First-principles data

r²SCAN gives hexagonal ScAl$_3$C$_3$ [P6$_3$/mmc] a bulk over shear modulus of 1.18, a longitudinal sound speed of 10.7 km/s, a transverse sound speed of 6.74 km/s, a mean sound speed of 7.41 km/s, a Debye temperature of 975 K and a minimum lattice thermal conductivity of 2.6 W/(m K).
r²SCAN+rVV10 predicts that monoclinic C$_8$H$_7$NO$_6$ [P2$_1$/m] has a bulk over shear modulus of 2.61, a longitudinal sound speed of 4.66 km/s, a transverse sound speed of 2.35 km/s, a mean sound speed of 2.63 km/s, a Debye temperature of 373 K and a minimum lattice thermal conductivity of 1.2 W/(m K).